- O interstitial near the amorphous Al2O3/amorphous InGaZn4O7 interface, a-InGaZn4O7 side, 5.7 Å from interface 1, nearest neighbors 1 Ga and 2 Zn (q = +1), 3 Ga (q = -2): HSE06 (remark: one site in one model; the defect moves or rebonds away from this site; this method missed its lab check) thermodynamic charge-state transition energy (+1/0) measured from the valence band top of amorphous InGaZn4O7 1.12 eV, trap depth below the conduction band of amorphous InGaZn4O7, +1/0 transition 1.35 eV, thermodynamic charge-state transition energy (+1/0) measured from the valence band top of amorphous Al2O3 0.90 eV, trap depth below the conduction band of amorphous Al2O3, +1/0 transition 4.54 eV
- N_O point defect close to the interface of amorphous HfO2 on amorphous InGaZn4O7, site in the amorphous HfO2 film, 1.7 Å off interface 2, CN = 3 (Hf): HISS (remark: one site in one model; a metastable level in HSE06; includes a wider rearrangement of the stack; not converged with the cell's size; its depth differs with its charge; the same calculation in HSE06 missed its lab check) thermodynamic charge-state transition energy (+3/+2) measured from the valence band top of amorphous InGaZn4O7 2.62 eV, thermodynamic charge-state transition energy (+2/+1) measured from the valence band top of amorphous InGaZn4O7 2.09 eV